Computed values

At the r2SCAN level, ZnGeAs2 [R3m] (remark: doubtful: it includes the strain energy of another functional's geometry) shows an energy difference ΔE with respect to the I-42d phase of 71.66 meV/atom.